DFT results

In3Al2P3Sb2 [Imm2] (-1% [100] uniaxial strain) was studied in r2SCAN meta-GGA, where its maximum distance from Al to its first-shell neighbors equals 2.636 angstrom and its avg. transverse strain εT equals 0.270 %.

Ag2Al [Pmmn] (biaxially strained by -0.5% in the (001) plane) was studied in r2SCAN meta-GGA, where its maximum distance from Al to its first-shell neighbors equals 2.953 angstrom and its strain along the (001) plane normal equals 0.503 %.

Within HSE06 hybrid DFT, Mg3Al2P4 [C2/c] (at 3 GPa) is found to have a maximum distance from Al to its first-shell neighbors of 2.374 angstrom and a volume change of -5.093 %.

Within DFT (PBEsol), Co5PdAl6 [Cmmm] (+0.5% uniaxial strain along [010]) is found to have a maximum distance from Al to its first-shell neighbors of 3.010 angstrom and an avg. transverse strain εT of -0.178 %.

Within DFT (PBEsol), Co4Al3Ge [Pmmm] (-3% [001] uniaxial strain) is found to have a maximum distance from Al to its first-shell neighbors of 2.974 angstrom and an avg. transverse strain εT of 1.259 %.

Mg2Ni2Al [Immm] was studied in r2SCAN meta-GGA, where its maximum distance from Al to its first-shell neighbors equals 2.347 angstrom.

Within HSE06 hybrid DFT, LaAlSe2 [Cm] (at 6 GPa) is found to have a maximum distance from Al to its first-shell neighbors of 2.579 angstrom and a volume change of -8.209 %.

Al3GaO4 [C2] (biaxially strained by +2% in the (001) plane) was studied in HSE06 hybrid DFT, where its maximum distance from Al to its first-shell neighbors equals 2.037 angstrom and its strain along the (001) plane normal equals -0.224 %.